1. NiBe2O3 (P42/mmc): HSEsol net moment 0.0 μB/atom